We ran r2SCAN on the β-Sn symmetric tilt GB (rotation axis [010], GB plane (103)) (remark: r2SCAN puts another bulk phase lower; may depend on the cell's size) and found that its minimum Sn-Sn separation is 2.99 Å.